Computed values

crystal; space group; system; functional; calculated E_g (direct) [eV]; experiment
rhombohedral Ge₂S₃; #148; -; HSE06 hybrid DFT; 1.042; -
HgPb3Se3Te; R3m; -; HSE06 hybrid DFT; 1.475; -
rhombohedral NaSbSe₂; #166; -; SCAN0; 2.166; NaSbSe2 (Fm-3m): band gap 1.3 eV (298 K, approximate)
alpha-HgS; -; +2.25% shear strain between [0001] and [1-100]; r2SCAN meta-GGA; 1.893; unstrained HgS (α (cinnabar, hexagonal), P3121): band gap 2.0 eV
monoclinic ScSeF; #12; +0.75% biaxial strain in the (001) plane; evGW@r2SCAN; 4.081; -
rhombohedral BeHgCd₂S₄; #160; on the lattice of BeHgZn2S4; r2SCAN-L; 1.338; -
cubic ordered BaS₀.₇₅Se₀.₂₅; #221; on the lattice of Sr4S3Se; SCAN+rVV10; 1.991; -
cubic TeF₆; #229; at 8 GPa; HSE06+D3; 7.453; -
cubic Rb₂ZrBr₆; #225; -; HSE06 hybrid DFT; 3.776; -
InAlAsP; P2221; -; HSE06 hybrid DFT; 1.817; -
rhombohedral Na₂LiAg₃C₆; #155; +0.75% uniaxial strain along [11-20]; DFT (PBEsol); 2.307; -
rhombohedral KYSTe; #160; -; HSE06 hybrid DFT; 2.988; -